Simulation summary

1. Co(0001), with a full layer of H in fcc hollows versus amorphous SiO2 with 4.1 OH per nm², initial uptake of HfCl4 with no inhibitor, precursor at 10 Pa: transition-state theory on optB88-vdW//r2SCAN+rVV10 (no better than guessing on published processes) (remark: r2SCAN+rVV10 missed its lab check on sticking probabilities; first steps on ideal surfaces, not a film's selectivity; one patch of a glass that a learned potential made; the limits are for a further step that takes 1 s or no time; the slab has a lower form; this approach missed its lab check on selectivity; uptake on H-covered Co may be too high) lower limit of log10 of the uptake rate on H-covered Co over that on SiO2 (150 °C) -23.0, lower limit of log10 of the uptake rate on H-covered Co over that on SiO2 (250 °C) -21.8, lower limit of log10 of the uptake rate on H-covered Co over that on SiO2 (350 °C) -21.0, upper limit of log10 of the uptake rate on H-covered Co over that on SiO2 (150 °C) -11.1, upper limit of log10 of the uptake rate on H-covered Co over that on SiO2 (250 °C) -9.9, upper limit of log10 of the uptake rate on H-covered Co over that on SiO2 (350 °C) -9.0